Q: What does PET-OMat-S (machine-learned potential) give for Sr2PbB3P3O15 [C2] (+2% uniaxial strain along [100])?
A: The ΔE vs. the undeformed cell is 1.702 meV atom⁻¹ and the σ (uniaxial, tension positive) is 2.202 GPa.

Task: estimate the PET-OMat-S (machine-learned potential) result for orthorhombic Cu<sub>2</sub>GaAlSe<sub>4</sub> [Aem2].
Answer: atomic volume 22.5 Å^3/atom

Task: estimate the HSE06 result for orthorhombic Ta<sub>3</sub>Ag [Cmmm] (at 8 GPa).
Answer: transverse sound velocity v<sub>t</sub> of the polycrystalline aggregate 1.972 km s⁻¹ and Θ<sub>D</sub> (elastic) 256.7 K

Q: What does HSE12s+SOC give for tetragonal TaV<sub>7</sub> [I4/mmm] (+4.5% shear strain between [001] and [100])?
A: The average DOS within approximately ±0.2 eV of the Fermi level is 1.331 states/eV per atom.